1. ordered Cd₀.₂₅Zn₀.₇₅S₀.₅Se₀.₅ (Amm2): hybrid DFT (HSE06) formation enthalpy -0.8 eV per atom
2. ordered In₀.₂₅Ga₀.₂₅Al₀.₅Sb (Amm2): r2SCAN+D4 calculated lowest direct bandgap 0.464 eV
3. IrCu₂Ga (P4/mmm): r2SCAN-L formation enthalpy -0.2 eV per atom
4. Ti2NbMo3N6 (R3): DFT (PBEsol) formation enthalpy -1.1 eV per atom